Simulation summary

A Zn atom (bonded to 4 O; 3.57 Å from the defect) at an O vacancy holding one H (charge +1; as H on metal; the missing O was bonded to 2 Ga and 1 Zn; nearest metals Ga at 1.9 Å, Zn at 2.7 Å, Ga at 3.1 Å, Zn at 3.2 Å and Ga at 3.3 Å) in low-density a-InGaZnO4 (ρ = 5.24 g/cm³) was studied in DFT-r2SCAN (remark: not checked against measurements; a learned potential made the glass; without the cell's charged background, about 0.2 eV higher per unit of positive charge; with the core hole its sign may differ), where its initial-state Zn 1s binding-energy shift (relative to its element's mean in the defect-free film) equals 0.10 eV and its initial-state Zn 1s binding-energy shift (relative to the same atom without the defect) equals 0.01 eV.